Computed values

r²SCAN+rVV10 run on otherwise Cl-terminated Si(001)-(2×1), reaction AsH2C(CH3)3(g) → AsHC(CH3)3* + H* (dissociative adsorption) at the two atoms of one dimer (bare Si and bare Si), 2.36 nm² cell finished: change in zero-point energy from the adsorbed initial state to the transition state = -0.08 eV, zero-point energy correction to the transition-state energy relative to the separated reactants = -0.04 eV, ΔZPE of adsorption prior to reaction = 0.03 eV, zero-point correction to the reaction energy (from the separated reactants to the product) = 0.02 eV
r²SCAN+rVV10 run on 2×1-reconstructed Si0.5Ge0.5(100) surface, one Cl per dimer atom, etch step (*Ge)(*Si)SiCl2 → the surface without it + SiCl2(g) (SiCl2 leaving; once the site has reacted with 1 HCl), 1.22 nm² cell (remark: includes the strain of a crowded layer; one random arrangement of the alloy; the saddle may be that of another motion) finished: ZPE correction to E_a = -0.06 eV